CoFeNi [No. 156]
functional: PET-OMat-S (machine-learned potential)
volume per atom: 11.2 Å³/atom

MgCd4ZnS6 [Pm]
functional: MACE-MPA-0 (machine-learned potential)
volume per atom: 24.6 Å³/atom